Simulation summary

formula; symmetry; system; theory; remark; result
pristine W(110); -; "Mo(CO)6 adsorbed on a full inhibitor layer of butyl(dimethylamino)dimethylsilane (bound by SiMe2(nBu)(NMe2) → SiC8H20N* + ½ H2; 2.0 per nm²), less one molecule per cell,, lateral cell area: 1.48 nm²"; transition-state theory on optB88-vdW//r²SCAN+rVV10; "not checked against measurements; its electronic state is in doubt; with estimated vibrations"; "activation energy for molecular desorption from the Arrhenius equation at 250 °C 0.64 eV; common logarithm of k_des in s⁻¹ for the molecularly adsorbed species leaving intact at 150 °C 8.8; common logarithm of k_des in s⁻¹ for the molecularly adsorbed species leaving intact at 250 °C 10.3; common logarithm of k_des in s⁻¹ for the molecularly adsorbed species leaving intact at 350 °C 11.3"
Sb atom adsorbed on the surface of a freestanding 1T-HfS2 monolayer; -; -; HSE06; not checked against measurements; binding energy of the free neutral atom to the sheet (positive if bound) 0.26 eV
methylated amorphous SiO2 (a model of SiOCH), with 2.8 Si-CH3 and 1.4 OH per nm²; -; "bis(ethylcyclopentadienyl)ruthenium adsorbed on a full inhibitor layer of octylphosphonic acid (bound by OctPO3H2 + OH* → PC8H18O3* + H2O; 0.7 per nm²), 1.45 nm² cell"; r²SCAN+rVV10; "not checked against measurements; one patch of a glass that a learned potential made; the slab may have a lower form"; molecular adsorption energy (negative if bound) -0.89 eV
Al(CH3)ClF(a) → Al(CH3)Cl(a) + F(a) on the Al-terminated (110) face of Al3Ta; -; -; rev-vdW-DF2; this method puts whole depositions too far uphill; reaction energy for separately adsorbed reactants and products 0.70 eV
S solute at the Cu(111)∥bcc-Ta(110) CSL interface; -; one solute per 0.78 nm² of interface, lattice-matched at 14:10 surface cells with a 10.2° twist, mismatch strain of 3.1% and -2.7% taken up by Ta; RPBE; "the same calculation in r2SCAN missed its lab check; an idealized interface, with no sites tried inside the Ta; the conductor would break within itself first"; Rice-Wang change in work of separation per solute atom, solute on the Cu fracture surface (negative if embrittling) -0.14 eV
Cu; Fm-3m; diffusion of the Co_Cu-V_Cu complex, path: the lowest for long-range travel; RPBE; -; barrier height for migration 0.84 eV
amorphous InGaZnO4 cooled from the melt at 3 K/ps; -; "Ga atom (bonded to 4 O; 3.30 Å from the defect) at interstitial H (charge -1; as H on metal; nearest metals Zn at 1.7 Å, Ga at 1.8 Å, Ga at 3.0 Å, Zn at 3.3 Å and Ga at 3.3 Å)"; LAK on r²SCAN geometries; "such values missed their lab check; a learned potential made the glass; usually not the lowest form at this charge; includes a lasting rearrangement of the glass"; ⁷¹Ga C_Q 10.6 MHz
non-crystalline In-Zn oxide of metal composition In:Zn = 1:5; -; "O atom (bonded to 1 In and 3 Zn; 3.62 Å from the defect) at interstitial H (charge +1; as a hydroxyl; nearest metals Zn at 2.5 Å, Zn at 2.5 Å, Zn at 2.6 Å, Zn at 2.7 Å and Zn at 2.8 Å)"; r2SCAN; "such values missed their lab check; a learned potential made the glass; includes a lasting rearrangement of the glass"; "NQCC C_Q for ¹⁷O -1.55 MHz; asymmetry ηQ of the quadrupole coupling tensor 0.68"
gallium in place of an tungsten atom in amorphous WN; -; site-averaged; r2SCAN; "not checked against measurements; a learned potential made the glass; only 1 site gave a value; sites were chosen for an easy hop of the host's atom"; hopping barrier to a neighbouring vacant W site 0.19 eV
TiO2 in the rutile structure with Lu on 1 of the Ti sites and H on 1 of the interstitial sites in 8 formula units; -; lowest in energy of the arrangements tried, cell shape and volume relaxed, space group P1; PBEsol; not checked against measurements; "lowest zone-centre optical mode frequency (25-atom cell, LO–TO splitting neglected) 57 cm⁻¹; frequency of the highest zone-center optical mode (25 atoms per cell, no LO/TO splitting) 3273 cm⁻¹"
gaseous HfCl(NMe2)2; -; name: chlorobis(dimethylamido)hafnium; ωB97M-V//ωB97X-D3(BJ); -; "contribution of hafnium 5d atomic orbitals to the molecular orbital that loses an electron on vertical ionization 61 %; contribution of hafnium 6s atomic orbitals to the molecular orbital that loses an electron on vertical ionization 33 %; ionized-orbital character not attributable to occupied free-atom shells (vertical ionization) 5 %; r.m.s. radius of the orbital that loses an electron on vertical ionisation 1.7 Å"
reaction Rh(EtCp)(cod)* → Rh(cod)* + (EtCp)* on Rh(211); -; cod: 1,5-cyclooctadiene; rev-vdW-DF2; "this method missed its lab check; the barrier may be far too high, as the path may not begin at the reactant's lowest pose"; "transition-state energy relative to the adsorbed reactant 0.45 eV; apparent activation energy relative to the gas-phase reactant -2.79 eV"
reactant complex of the gas-phase reaction Hf(CH3O)3Cp + SiH(NH2)3 → HfH(CH3O)3 + Si(NH2)3(cyclo[CHCHCHCHCH]); -; "singlet; second reactant: a molecular model of a hydride on nitride; surface modeled: silicon nitride"; PBE0-D3(BJ)//ωB97X-D3(BJ); not checked against measurements; enthalpy relative to the separated reactants at 298 K -36.6 kJ mol⁻¹
bare C54-TiSi2(001); -; reaction MoO2Cl2 → MoOCl* + O* + Cl* (in which further bonds part too), 1.57 nm² cell; rev-vdW-DF2//r²SCAN+rVV10; "r2SCAN+rVV10 missed its lab check on barriers; a lower path may exist; other bonds change too; the slab has a lower form"; "barrier height measured from the adsorbed state 0.30 eV; ETS − E(separated reactants) -4.89 eV"
Cu2 O5 Sr2; Pbam; r2SCAN cell and atomic positions, with b > a > c; PBEsol + Boltzmann transport with a constant relaxation time; "the same calculation in r2SCAN missed its lab check on Hall coefficients for a constant mean free path; it has a gap, or nearly one, in some functional, so may be no metal; the mean Hall coefficient's sign depends on the scattering that is assumed; so anisotropic that a polycrystal's value can lie far from the mean"; "weak-field ordinary Hall coefficient at 295 K with the magnetic field along the a axis -15.7 ×10⁻¹⁰ m³/C; ordinary Hall coefficient for B ∥ b and ωcτ ≪ 1 at 295 K (RH < 0 for electrons) -11.7 ×10⁻¹⁰ m³/C; ordinary Hall resistivity per unit field ρH/B at 295 K for weak B along c (negative for electron-like conduction) 17.2 ×10⁻¹⁰ m³/C; 295 K ordinary Hall coeff. (low field, avg. over directions, − for electrons, + for holes) -3.39 ×10⁻¹⁰ m³/C"
HfO2 with an amorphous structure; -; reaction Hf-O + NH3 → Hf-NH2 + H-O of one molecule with one Hf-O bond, attack on the Hf of one HfO7 unit, at a 1.92 Å bond selected for a low-lying TS and product, leaving O shared by 2 Hf at an angle of 113°; rev-vdW-DF2 on r²SCAN+rVV10 geometries; "not checked against measurements; a learned potential made the glass; other bonds change too; the search is unsure in glasses with a metal"; E(pre-reaction complex) − E(empty glass) − E(free molecule) -0.46 eV
gas-phase dissociative electron attachment e⁻ + Ge(SiMe3)Cl3 → Ge(SiMe3)Cl2 + Cl⁻; -; -; ωB97M-V//ωB97X-D3(BJ); not checked against measurements; thermochemical threshold at 0 K 0.32 eV
Chevrel-phase TlMo6Se8; -; at the r2SCAN equilibrium geometry; PBEsol + Boltzmann transport with a constant mean free path; the same calculation in r2SCAN missed its lab check; "295 K Hall concentration (unsigned, from the mean Hall coefficient) 3.14 ×10²² cm⁻³; Hall mobility per nm of mean free path at 295 K 0.448 cm²/(V s)"
Ti; P63/mmc; randomly placed interstitial H atoms, 12.0 per 100 lattice sites; r²SCAN on PBEsol geometries; -; density of states at the Fermi level 0.99 states/(eV atom)
(Si2Ga)≡N• dangling bond near the Si3N4/polar GaN interfaces; -; 1.5 Å into the amorphous Si3N4 from interface 1, the Ga face, (0001), of GaN against Si3N4, total charge 0, reaction: N-H + H′2 → N-H′ + HH′; HSE06; "one path at one site in one model; not checked against measurements"; "forward activation energy 1.47 eV; reverse energy barrier 1.47 eV; ΔE = E_final − E_initial 0.00 eV"
gas-phase dissociative electron attachment e⁻ + Ti(MeCp)I3 → Ti(MeCp)I2 + I⁻; -; -; ωB97M-V//ωB97X-D3(BJ); "not checked against measurements; far from the other functionals"; thermochemical threshold at 0 K -1.01 eV
the reaction Al(N(CH3)2)2(Cp)* → Al(N(CH3)2)(Cp)* + N(CH3)2* on Al/Ir-terminated IrAl(110); -; -; optB88-vdW//rev-vdW-DF2; the same calculation in rev-vdW-DF2 missed its lab check; "transition-state energy relative to the adsorbed reactant 1.13 eV; apparent activation energy relative to the gas-phase reactant -2.24 eV"
gaseous Sn(allyl); -; name: (allyl)tin; binary-encounter-Bethe (BEB) theory on Hartree-Fock orbitals with an ωB97M-V threshold; not checked against measurements; "peak value of the total electron ionisation cross-section Q_ion 12.5 Å²; electron kinetic energy at the ionisation cross-section peak (E_peak) 58 eV"
Sc1 Si1; Cmcm; stoichiometric composition; RPBE + transition-state theory with r²SCAN vibrations; "the same calculation in r2SCAN missed its lab check on diffusion in compounds; a lower path may exist"; "Ea(Df.u., ∥ b, 300 °C) for net transport of whole formula units, non-tracer 4.74 eV; base-10 logarithm of the formula-unit diffusion coefficient for net, non-tracer transport along [010], in cm²/s, at 100 °C -62.7; base-10 logarithm of the formula-unit diffusion coefficient for net, non-tracer transport along [010], in cm²/s, at 300 °C -40.3; base-10 logarithm of the formula-unit diffusion coefficient for net, non-tracer transport along [010], in cm²/s, at 400 °C -34.1"